Calculated properties

LiAuCl₂ (space group P6₃/mmc) by r2SCAN+rVV10 -> volume 21 Å³/atom
IBrCl₂ (space group C2/m) by r2SCAN+D4 -> volume 32 Å³/atom